Compound & Space group & System & experimental value & Functional & Remark & Result \\
\hline
KMnCl3 & Pm-3m & - & - & r2SCAN+rVV10 & - & net magnetic moment μ 0.0 Bohr magnetons per atom \\
CaSnZn$_{2}$O$_{4}$ & #44 & - & - & LDA & doubtful: it includes the strain energy of another functional's geometry & E$_{f}$ -1.8 eV atom⁻¹ \\
NaMgSbI$_{6}$ & #149 & - & - & PBEsol & - & polycrystalline shear modulus in the Voigt-Reuss-Hill approximation 6.45 GPa; VRH-averaged elastic modulus E 16.97 GPa; C$_{11}$ 29.77 GPa; C$_{12}$ 14.00 GPa; C$_{13}$ 9.16 GPa \\
Hf$_{3}$S$_{2}$Te$_{4}$ & #156 & - & - & LDA & - & calculated energy band gap 0.0 eV \\
SiCN$_{2}$ & #31 & - & - & HSE06+D3(BJ) & - & calculated minimum direct band gap 3.685 eV \\
delafossite CuInO$_{2}$ & - & - & a = 3.292, c = 17.388 Å (delafossite) & HSE06 & - & unit-cell edge length a 3.310 Å; cell length c 17.34 Å; crystal density 6.368 g/cc; average distance from each atom to its closest neighbor 1.924 Å; shortest center-to-vertex distance in the O coordination polyhedron 1.838 Å; largest O–ligand distance in the first coordination shell 1.838 Å \\
CsEuTe$_{2}$ & #194 & +1.2% uniaxial strain along [0001] & - & v2-sregTM & - & density of states within about 0.2 eV of the Fermi energy 1.103 states/eV per atom; spin polarisation of the electronic states near the Fermi level 80.72 %; largest single-site spin moment (m$_{max}$) 6.282 μB \\
GdCo$_{2}$Ge$_{2}$ & #139 & - & - & rev-vdW-DF2+U+SOC & not the ground state & density of states within about 0.2 eV of the Fermi energy 0.681 states/eV per atom; largest single-site spin moment (m$_{max}$) 6.866 μB; highest atom-resolved orbital moment m$_{L}$ in absolute value 0.001 μB \\
Mn$_{2}$Hf$_{2}$CSi$_{2}$ & #139 & - & - & PBEsol+DMFT & - & largest screened d-shell local moment in the paramagnetic phase 0.775 μB; max. d-shell μ$_{inst}$ 2.000 μB; mass enhancement factor 1.932 \\
Nb$_{5}$Mo$_{3}$ & #123 & at 15 GPa & - & PBEsol & doubtful: the k-mesh, or the interpolation on it, may be too coarse & density of states within about 0.2 eV of the Fermi energy 0.687 states/eV per atom \\
Ge$_{2}$H$_{12}$B$_{2}$N$_{2}$ & #14 & at 3 GPa & - & r2SCAN+rVV10 & - & atomic volume 8 Å3/atom \\
BiSb$_{3}$SeTe$_{5}$ & - & nanosheet & - & HSE06@PBE & - & calculated minimum direct band gap 1.420 eV \\
Hf$_{5}$IrIn$_{4}$ & #123 & - & - & LDA & - & calculated energy band gap 0.0 eV \\
Ta$_{4}$SnC$_{2}$Se & #187 & -1.5% uniaxial strain along [1-100] & - & PBEsol & - & atomic volume 15 Å3/atom \\
C4Br6 & C2/m & - & - & r2SCAN+rVV10 & doubtful: it includes the strain energy of another functional's geometry & E$_{f}$ 0.3 eV atom⁻¹ \\
Na2PdO3 & C2/m & - & - & PBEsol+DMFT & - & largest screened d-shell local moment in the paramagnetic phase 0.000 μB; max. d-shell μ$_{inst}$ 1.110 μB \\